According to r2SCAN, Al$_{2}$La$_{6}$O (Fm$\bar{3}$m) has a ν$_{VRH}$ of 0.230, a polycrystalline longitudinal sound velocity of 3.652 km s⁻¹, an aggregate shear-wave velocity V$_{S}$ of 2.162 km s⁻¹ and a Θ$_{D}$ (elastic) of 232.8 K.